Calculated properties

Task: estimate the DFT-r2SCAN result for an In atom (bonded to 5 O; 3.28 Å from the defect) at interstitial H (charge -1; as a hydroxyl; nearest metals Ga at 2.5 Å, In at 2.6 Å, Zn at 2.8 Å, Zn at 2.9 Å and In at 3.1 Å) in am-InGaZnO4 (remark: such values missed their lab check, which had only other elements; a learned potential made the glass; it may ionize in a larger cell; metals trap two of the electrons, and in HSE06 such forms are almost never as stable as charge +1; the sign means little, as η is near 1).
Answer: indium-115 quadrupolar coupling C_Q -167 MHz and asymmetry parameter η of the electric field gradient tensor 0.96

Task: estimate the r²SCAN+rVV10 result for an isolated slab with 8 metal-atom layers built from bulk P21/c HfO2 in the (110) orientation (3 O replaced by NH on each surface per 38 Å² cell) (remark: not checked against measurements).
Answer: average Bader charge per cation in cation layer 1 from each surface, both sides averaged 2.50 e, average Bader charge per cation in cation layer 2 from each surface, both sides averaged 2.57 e, average Bader charge per cation in cation layer 3 from each surface, both sides averaged 2.64 e and average Bader charge per cation in cation layer 4 from each surface, both sides averaged 2.65 e

Task: estimate the harmonic transition-state theory on optB88-vdW//rev-vdW-DF2 result for the CH2C(O)CHCO* fragmentation step giving CH2C(CH)O* + CO* on an Rh(111) slab (remark: the same calculation in rev-vdW-DF2 missed its lab check on barriers).
Answer: log₁₀ of the forward rate constant k_f (s⁻¹) at 200 °C 5.5, log₁₀ of the forward rate constant k_f (s⁻¹) at 300 °C 7.0, log₁₀ of the forward rate constant k_f (s⁻¹) at 400 °C 8.0 and 300 °C reverse rate constant per site at unit coverages, log10(k/s⁻¹) 3.4

Q: What does HSE06 at r²SCAN's lattice give for a carbon substitutional adjacent to a sulfur substitutional in diamond cubic Si (charge +1, C3v symmetry, local vibrational mode: the only one, 2-fold degenerate)?
A: The harmonic frequency calculated in the 64-atom host supercell with one k-point is 736 cm^-1.

Task: estimate the LDA + Kubo-Greenwood on PBEsol geometries result for antisite disorder in RuAl (Pm-3m) (long-range order parameter 0.91, where 1 is ordered and 0 random, atoms at rest, averaged over directions) (remark: not checked against measurements; run without spin, though such a defect may be magnetic).
Answer: residual resistivity ρ_0 48.7 micro-ohm cm

Task: estimate the RPBE result for MgO (Fm-3m) (in tension along [111], other stresses relaxed) (remark: past the first instability in r2SCAN).
Answer: tensile stress (true) at 17.5% extension 45.5 GPa, tensile stress (true) at 20% extension 49.7 GPa, tensile stress (true) at 22.5% extension 53.4 GPa, tensile stress (true) at 25% extension 56.5 GPa, tensile stress (true) at 27.5% extension 59.0 GPa and tensile stress (true) at 30% extension 60.9 GPa

Q: What does transition-state theory on optB88-vdW//r²SCAN+rVV10 give for the reaction MoO2Cl2 → MoO2Cl* + Cl* at a full inhibitor layer of acetylacetone (enol) (bound by Hacac → C5H7O2* + ½ H2; 2.4 per nm²) on clean Pt(111) surface (1.67 nm² surface unit cell, gas-phase pressure of 10 Pa) (remark: not checked against measurements; a higher saddle may lie on the way; an unconfirmed saddle; the inhibitors move aside, over an unknown barrier; the product can fall back, so it assumes a further step that takes 1 s; with estimated vibrations)?
A: The common logarithm of the net per-site reaction rate in s⁻¹ at 250 °C, competition from other reactions ignored is -6.9, the common logarithm of the net per-site reaction rate in s⁻¹ at 400 °C, competition from other reactions ignored is -8.2 and the common logarithm of the net per-site reaction rate in s⁻¹ at 550 °C, competition from other reactions ignored is -9.1.

Q: What does r²SCAN+rVV10 give for a lone Ir atom on a free-standing graphene membrane with a 21.8° tilt grain boundary consisting of pentagons and heptagons (remark: this method missed its lab check)?
A: The E_b at the lowest-energy site, relative to the free atom (positive = bound) is 1.74 eV, the transition-state energy for penetration relative to the free atom is 2.08 eV, the formation energy at the most stable site, referenced to bulk Ir is 5.85 eV, the transition-state energy for passing through the sheet, relative to bulk Ir is 9.66 eV, the energy at the most stable site relative to an adatom on the pristine sheet is -0.55 eV and the energy change from an adatom on the pristine sheet to the transition state for crossing the sheet is 3.27 eV.

Task: estimate the optB86b-vdW on r²SCAN geometries result for a neutral missing niobium atom in hexagonal NbB2 (No. 191) (remark: not checked against measurements).
Answer: formation energy relative to bulk Nb 1.57 eV

Q: What does DFT-HSE06 give for a fluorine interstitial in B3 AlAs (remark: a lower state may be missing; this method missed its lab check)?
A: The q_max (stable charge states) is 1 e and the lower end of the stable charge-state range is -1 e.

Task: estimate the RPBE result for a single Cu adatom on a 1-ML pseudomorphic Ni overlayer on Ru(0001) (remark: the same calculation in r2SCAN+rVV10 missed its lab check on metal adatoms; the added element's arrangement is assumed).
Answer: adsorption energy relative to the free atom (negative = bound) -2.573 eV

Task: estimate the r²SCAN+rVV10//rev-vdW-DF2 result for the CHC(CH)N/Mo(111) adsorption system (remark: the same calculation in rev-vdW-DF2 missed its lab check).
Answer: reaction energy to form it from the gases CH4, NH3 and H2 2.55 eV

Q: What does ωB97X-D3(BJ) give for the product complex of the gas-phase reaction Hf(CH3O)(MeCp)2(CH3) + Si(OH)(NH2)3 → Hf(OSi(NH2)3)(MeCp)2(CH3) + CH3OH (singlet; second reactant: a molecular model of a silanol on nitride; surface modeled: silicon nitride)?
A: The r_H–O (bond formed during the reaction) is 0.98 angstrom and the Mayer bond order for the hydrogen–oxygen bond established in the course of the reaction is 0.90.

Task: estimate the PBEsol + transition-state theory with r²SCAN vibrations result for Al2Sc (Fd-3m) (0.2 at.% excess Sc) (remark: the same calculation in r2SCAN missed its lab check on diffusion in compounds; a lower path may exist).
Answer: Arrhenius activation energy of the Sc net-transport diffusion coefficient (not the tracer one) at 300 °C 1.54 eV, log10 D_Sc (cm²/s) at 100 °C, net transport, not tracer -25.3, log10 D_Sc (cm²/s) at 300 °C, net transport, not tracer -18.0 and log10 D_Sc (cm²/s) at 400 °C, net transport, not tracer -16.0

Task: estimate the scalar-relativistic r²SCAN result for an isolated pair of neutral S and Sb atoms (lowest electronic state found).
Answer: energy of the HOMO with the atoms 1.2 Å apart -2.96 eV, energy of the HOMO with the atoms 1.3 Å apart -3.05 eV, energy of the HOMO with the atoms 1.4 Å apart -3.17 eV, energy of the HOMO with the atoms 1.5 Å apart -3.32 eV, energy of the HOMO with the atoms 1.6 Å apart -3.51 eV and energy of the HOMO with the atoms 1.8 Å apart -3.93 eV

Task: estimate the r²SCAN on r²SCAN+rVV10 geometries result for an O atom (bonded to P and 2 In of the surface) of reacted O3 (split into 3 × O (on In and P)) on bare (110) face of InP (adsorbate coverage of 0.68 per nm²) (remark: other products may be lower).
Answer: ground-state Bader charge of O -1.48 e, Bader atomic charge q(O) in the core-hole final state, hole charge counted -0.90 e and Bader electrons gained by the adsorbate upon core-hole creation (overestimates the charge transfer) 0.39

Task: estimate the HSE06 on r²SCAN+rVV10 geometries result for Mg+Sn co-substituted AlN in the zinc blende structure (cation site fractions: Mg 4.17%, Sn 4.17%) (0 GPa, Al44Mg2Sn2N48 quasirandom supercell, single configuration) (remark: not checked against measurements).
Answer: VBO vs. wurtzite phase, anion-site alignment 0.56 eV and LUMO level relative to the wurtzite phase's LUMO, aligned at the anions -0.60 eV

Task: estimate the TASK result for a Si dangling bond (backed by three Si, a model of the Pb1 centre) with N in place of the Si near the interface of Si4O5N2 on a Si(001) substrate (1.1 Å from interface 2 on the Si side) (remark: one site in one model; one charge is only metastable; the same calculation in HSE06 missed its lab check).
Answer: E_t − E_v (+1/0), Si -1.70 eV

Task: estimate the DFT-PBEsol result for Mg and Hf co-doped wurtzite AlN (8.33% and 8.33% of cation sites, respectively) (film orientation (0001), +2% biaxial strain, single quasi-random Al40Mg4Hf4N48 supercell, mono-domain) (remark: the same calculation in r2SCAN+rVV10 missed its lab check).
Answer: d33,eff of a clamped film along the film normal 11.69 pm/V

Task: estimate the transition-state theory on ωB97M-V//r²SCAN+rVV10 result for the reaction O-H* + VO(OiPr)3 → O-VO(OiPr)2* + iPrOH (first ligand exchange) on low-cristobalite SiO2(101) with 4.9 single silanol groups per square nanometre (slab model with a 1.63 nm² lateral cell) (remark: r2SCAN+rVV10 missed its lab check on barriers).
Answer: log10(k/s⁻¹) from the adsorbed state at 100 °C 1.8, log10(k/s⁻¹) from the adsorbed state at 200 °C 4.0, log10(k/s⁻¹) from the adsorbed state at 300 °C 5.4 and log10(k/s⁻¹) from the adsorbed state at 400 °C 6.4

Task: estimate the DD-r²SCAN result for a vacancy of P in zinc-blende GaP (F-43m) (in its lowest form at each charge) (remark: not checked against measurements).
Answer: (1+/1-) transition level above the valence band 1.16 eV, pressure coefficient of the (+1/-1) transition level relative to the valence band maximum -43 meV/GPa and pressure coefficient of the energy separation from the (+1/-1) level up to the CBM 25 meV/GPa

Q: What does r²SCAN with semicore states give for an O atom (bonded to 4 In at 2.14 to 2.28 Å) (the 2nd highest in coupling of 3 such) in amorphous In-Zn mixed oxide with a molar In-to-Zn ratio of 2:1 (undefected host, quenched structure no. 1) (remark: such values missed their lab check; a learned potential made the glass)?
A: The ¹⁷O quadrupole coupling C_Q (eQV_zz/h) is -1.47 MHz.

Q: What does DFT-PBEsol give for Cu(111) with one in four surface atoms substituted by Ge (remark: the added element's arrangement is assumed)?
A: The work function Φ is 4.80 eV.

Task: estimate the DFT-r2SCAN result for a nickel-for-tungsten substitution in cubic WN (No. 221) (chemical-potential range limited by precipitation of the pure elements or by vacancies forming spontaneously, without other compounds as competing phases) (remark: not checked against measurements).
Answer: heat of solution of bulk nickel at the W-rich limit 2.27 eV and heat of solution of bulk nickel at the N-rich limit 1.31 eV